With PET-MAD-S 1.6+D3(BJ) (machine-learned potential), we obtain for a sheet of HfZrS4 [P2/m] (1 layer) a formation enthalpy of -1.82 eV per atom.